Calculated properties

HSE06-D3(BJ)//r²SCAN+rVV10 with a CCSD(T) cluster correction predicts that the etch step (*O)SiF3 + HBr(g) → *OH + SiBrF3(g) (HBr breaking the last Si-O back bond; once the site has reacted with 2 HF) on α-cristobalite SiO2(101) with 4.9 single silanols per nm² (1.63 nm² cell) (remark: not checked against measurements; a proton is already shared or passed in the adsorbed state) has an adsorption energy before reaction (negative if bound) of -0.19 eV. r²SCAN+rVV10 gives the etch step (*Ge)2(*GeF)GeF + F2(g) → (*Ge)(*GeF)GeF2 + *GeF (F2 breaking the Ge-Ge back bond) on Ge(100)-(2×1), with one F on each dimer atom (1.28 nm² cell) (remark: not checked against measurements) an adsorption energy before reaction (negative if bound) of -0.27 eV and a reaction energy (from the separated reactants to the product) of -5.81 eV. RPBE//r²SCAN+rVV10 gives the etch step (*N)2(*NH)SiF + HCl(g) → (*N)(*NH)SiClF + *NH (HCl breaking the Si-N back bond (to *N)) on Si3N4 (amorphous, surface NH2: 4.3 nm⁻², surface NH: 4.3 nm⁻²) (attack on the 1.78 Å bond of the Si with pre-reaction bonds to F (1.61 Å) and N (1.70, 1.78, 1.82 Å), in a cell of 1.16 nm²) (remark: not checked against measurements; a proton is already shared or passed in the adsorbed state; one patch of a glass that a learned potential made; one site of one small amorphous model; the surface is metastable, as it has a lower form) an adsorption energy before reaction (negative if bound) of -0.61 eV. HSE06-D3(BJ)//r²SCAN+rVV10 gives the reaction Si-H* + AlMe3 → Si-Me* + AlHMe2 (ligand's swap with surface hydrogen) on Si(100)-(2×1), with one H on each dimer atom (1.18 nm² cell) (remark: not checked against measurements) an adsorption energy before reaction (negative if bound) of -0.61 eV, a reaction energy (from the separated reactants to the separated products) of 0.02 eV, a reaction energy (from the separated reactants to the separated products, at the best site found) of -0.04 eV, a reaction energy (from the separated reactants to the adsorbed products, before desorption) of -0.68 eV and a desorption energy of the gaseous product of 0.71 eV.